When K6FeCl8 (space group #71) is calculated with r2SCAN+U+rVV10, the electron band mass is 46.00 m₀.

We ran r2SCAN+rVV10 on Tl3CeU2Se6 (space group C2/m) and found that its ⟨V_Bader⟩(Tl) is 31.5 Å3, its ⟨V_Bader⟩(Ce) is 21.6 Å3, its ⟨V_Bader⟩(U) is 22.7 Å3 and its ⟨V_Bader⟩(Se) is 34.0 Å3.

We ran r2SCAN on Ag6Au5Bi (space group #65) and found that its N(E_F) is 0.28 per eV per atom.

When KSiBO4 (space group #159) is calculated with r2SCAN + spin-orbit coupling, the VB spin splitting is 0.00 meV and the conduction-band spin splitting Δ_c is 0.00 meV.

We ran r2SCAN+rVV10 on Y4SbSe3 (space group #139) (remark: metallic, and in good metals electrons carry most of the heat) and found that its ratio of bulk to shear moduli (K/G) is 1.96, its P-wave velocity V_P is 4.78 km s⁻¹, its transverse sound velocity is 2.63 km s⁻¹, its Debye sound velocity v_D is 2.94 km s⁻¹, its Θ_D is 298 K and its κ_L,min is 0.65 W/(m K).

We ran r2SCAN on NaLuMo2O8 (space group I-4) and found that its n(O 2p) per atom summed over filled states is 4.8 and its oxygen 2p band centre (filled states only, valence band top at zero) is -2.20 eV.

We ran r2SCAN on Ca2Mg3Cu2 (space group #65) and found that its bulk modulus B_0 is 38 GPa.

When Y8PtGa2 (space group #12) is calculated with r2SCAN, the n(Y 4d) per atom summed over filled states is 2.0, the normalized first moment of the occupied Y 4d projected density of states about E_F is -1.44 eV, the n(Pt 5d) per atom summed over filled states is 8.9, the normalized first moment of the occupied Pt 5d projected density of states about E_F is -3.86 eV, the n(Ga 4s) per atom summed over filled states is 1.2 and the normalized first moment of the occupied Ga 4s projected density of states about E_F is -6.30 eV.

When KLaSiS4 (space group P21/m) is calculated with r2SCAN+rVV10 shifted to the HSE06 gap, the direct-transition absorption onset at α = 1 × 10⁴ cm⁻¹ is 3.84 eV, the computed energy difference ΔE (absorption onset minus band gap) is 0.30 eV, the direct-transition absorption onset at α = 10 × 10⁴ cm⁻¹ is 4.41 eV, the α_direct at λ = 589 nm is 0.00 per μm and the η_max of an ideal 0.5 μm thick solar cell (direct transitions only) is 0.5 %.

When Sr2P7Cl (space group C2/c) is calculated with HSE06, the computed energy band gap is 2.65 eV.

We ran r2SCAN on V6MoMn5 (space group #71) and found that its computed energy band gap is 0.00 eV.

We ran r2SCAN on Na2Cr2AsSe6 (space group #12) and found that its magnetization is 0.23 T.

We ran r2SCAN on K3Cd2Cl2F5 (space group #139) and found that its electron band mass is 0.51 m₀.

We ran r2SCAN on Y2Nb2GeSi (space group #99) and found that its orbital-resolved DOS at E_F for Y 4d (eV⁻¹ per Y atom) is 0.39, its orbital-resolved DOS at E_F for Nb 4d (eV⁻¹ per Nb atom) is 0.47, its orbital-resolved DOS at E_F for Ge 4s (eV⁻¹ per Ge atom) is 0.004, its orbital-resolved DOS at E_F for Ge 4p (eV⁻¹ per Ge atom) is 0.088 and its orbital-resolved DOS at E_F for Si 3p (eV⁻¹ per Si atom) is 0.077.

When La2ZrIrP2O2 (space group #115) is calculated with r2SCAN, the λ_dip (reflectance) is 580 nm and the reflectance R(λ_dip) is 24 %.

We ran r2SCAN+U+rVV10 shifted to the HSE06 gap on TlMnFe2Cl8 (space group P1) and found that its computed energy difference ΔE (absorption onset minus band gap) is 0.20 eV, its direct-transition absorption onset at α = 10 × 10⁴ cm⁻¹ is 2.75 eV, its α_direct at λ = 589 nm is 0.00 per μm and its η_max of an ideal 0.5 μm thick solar cell (direct transitions only) is 16.0 %.